{"compound": "InGaZnO4 (amorphous, low density, 5.24 g/cm³)", "system": "Ga atom (bonded to 4 O; 2.75 Å from the defect) at interstitial H (charge -1; as H on metal; nearest metals Zn at 1.8 Å, In at 1.9 Å, Zn at 2.7 Å, Ga at 2.7 Å and In at 2.8 Å)", "method": "HSE06 on r2SCAN geometries", "remark": "such values missed their lab check; a learned potential made the glass; usually not the lowest form at this charge; includes a lasting rearrangement of the glass", "⁷¹Ga NMR quadrupolar coupling parameter C_Q [MHz]": 19.8}